Computed values

When Ca3Pb2Bi2O12 (P1) is calculated with r2SCAN+rVV10, the formation enthalpy is -1.8 eV per atom. When Ce2La2O7 (Fd-3m) is calculated with r2SCAN, the formation enthalpy is -3.7 eV per atom. We ran r2SCAN on TmRhSi3 (Cmmm) and found that its formation enthalpy is -0.8 eV per atom. When NbTe2I2 (P-1) is calculated with HSE06+D3, the formation enthalpy is -0.5 eV per atom. We ran r2SCAN on NaZnAlF6 (Imma) and found that its formation enthalpy is -3.2 eV per atom. When half-Heusler TiFeTe is calculated with r2SCAN, the formation enthalpy is -0.4 eV per atom. We ran r2SCAN on UTl3KO5 (Cm) and found that its formation enthalpy is -2.0 eV per atom. We ran r2SCAN on SmNi2Sb2 (P4/nmm) and found that its formation enthalpy is -0.7 eV per atom. We ran r2SCAN+rVV10 on Rb2CuRhCl6 (P-3m1) and found that its formation enthalpy is -1.5 eV per atom. We ran r2SCAN on NiGdGe3 (Cmmm) and found that its formation enthalpy is -0.6 eV per atom. We ran r2SCAN+rVV10 on B1 CeC and found that its formation enthalpy is -0.2 eV per atom. When Li2TeO4 (P-1) is calculated with r2SCAN, the formation enthalpy is -1.7 eV per atom. We ran r2SCAN on MgMoN2 (P63/mmc) and found that its formation enthalpy is -1.1 eV per atom. We ran r2SCAN+rVV10 on Ga3ScP4 (I-42m) and found that its formation enthalpy is -0.6 eV per atom. We ran r2SCAN on cubic WC and found that its formation enthalpy is 0.3 eV per atom. Experimentally, WC (P-6m2) has a formation enthalpy of -38 kJ/mol (298 K). We ran r2SCAN+rVV10 on YRb3As2 (Ibam) and found that its formation enthalpy is -0.9 eV per atom. We ran r2SCAN+rVV10 on Hg2PCl2 (C2/m) and found that its formation enthalpy is -0.6 eV per atom. We ran vdW-DF3-opt2 on Th3N2S2F2 (I-4m2) and found that its formation enthalpy is -2.7 eV per atom. We ran r2SCAN on Zr2AsTe2 (R-3m) and found that its formation enthalpy is -1.2 eV per atom. When PbI2 (R3m) is calculated with r2SCAN+rVV10, the formation enthalpy is -0.7 eV per atom. Experiment gives PbI2 (P-3m1) a formation enthalpy of -175.48 kJ/mol (298 K). When MgLu2Te4 (Fd-3m) is calculated with r2SCAN+rVV10, the formation enthalpy is -1.4 eV per atom. When Ta2Pb4O9 (P3) is calculated with r2SCAN, the formation enthalpy is -2.1 eV per atom. We ran r2SCAN+rVV10 on CeBaN2 (P6_3/mmc) and found that its formation enthalpy is -1.3 eV per atom. We ran r2SCAN on Bi2SrKO6 (Pmn2_1) and found that its formation enthalpy is -1.6 eV per atom.